| Formula | Symmetry | System | Theory | Remark | Result |
|---|---|---|---|---|---|
| U-Fe-Ni-Al compound U₃Fe₂NiAl₃ | P-62m | Cd_Al, 1-in-9 replacement | DFT (LDA) | doubtful: it includes the strain energy of another functional's geometry | substitution energy 1.20 eV |
| strontium ruthenium germanide SrRu₂Ge₂ | I4/mmm | Al_Ge, 1-in-10 replacement | r2SCAN+rVV10 | - | density of states within about 0.4 eV of the Fermi level 0.473 states/eV per atom |
| calcium cobalt nickel germanide CaCoNiGe₂ | I-4m2 | (100)-oriented surface, 7.9 Å slab | DFT-PBEsol | - | surface energy 1.46 J/m2 |
| indium gallium aluminum antimonide InGaAl₂Sb₄ | P-42m | Sn_In, 1-in-6 replacement | DFT-r2SCAN | - | lattice constant a 7.848 Å; lattice constant c 3.180 Å; mean distance from the doped site to its 6 nearest neighbours 3.064 Å; change in volume per atom 0.236 % |